1. bare TiN(100) surface, reaction C4H7O2* → C4H7O* + O* at a full inhibitor layer of butanoic acid (bound by nPrCOOH → C4H7O2* + ½ H2; 5.6 per nm²), 1.78 nm² surface unit cell: transition-state theory on rev-vdW-DF2//r2SCAN+rVV10 (remark: r2SCAN+rVV10 missed its lab check on layers' densities and losses; faster ways of decomposing weren't searched; the loss may only thin the layer; the product can fall back, so it assumes a further step that takes 1 s; the products may lie far above their lowest places; with estimated vibrations) log10 of the net rate per site in s⁻¹ at 150 °C, ignoring competing reactions -25.3, log10 of the net rate per site in s⁻¹ at 250 °C, ignoring competing reactions -20.5, log10 of the net rate per site in s⁻¹ at 350 °C, ignoring competing reactions -17.2, log10 of the net rate per site in s⁻¹ at 450 °C, ignoring competing reactions -14.9